* LiNbO2 (space group P63/mmc), +2% biaxial strain in the (10-10) plane: HISS calculated electronic band gap 2.52 eV